Computed values

crystal; space group; theory; net moment [μB per atom]
monoclinic CsTi3O3; C2/m; r²SCAN; 0.00
Ga10SbP9; Cm; r²SCAN+rVV10; 0.00